Computed values

GAM predicts that tetragonal ZnSnSb<sub>2</sub> (I-42d) (under biaxial strain of +1.5% in the (110) plane) has a volume of 35.4 Å³/atom. optPBE-vdW predicts that monoclinic SrTiF<sub>5</sub> (C2/c) (at a pressure of 6 GPa) has a volume of 12.9 Å³/atom.